CaCu₂Sc₂O₆ (I4/mmm) | r2SCAN+U | magnetic moment per atom: 0.0 μB/atom